4H-SiC(0001), with one OH on each top Si atom, recoil ejection of H from the surface, outward normal impulse on an outermost hydrogen atom bound to 1 surface oxygen atom, recoil energy 6.218 eV, one trajectory in a 0.98 nm² simulation cell at 0 K by r2SCAN molecular dynamics => maximum attractive force on the departing H atom 5.68 eV/Å, upward displacement of the H atom at maximum force 0.79 angstrom, zenith angle of the direction of travel as the ejected H clears the surface 58 degrees, parallel kinetic energy E∥ of H on clearing the surface 0.50 eV, kinetic energy Ek of the slab as the hydrogen atom comes free of the surface 0.09 eV, displacement of the most displaced slab atom as the hydrogen atom clears the surface 0.19 angstrom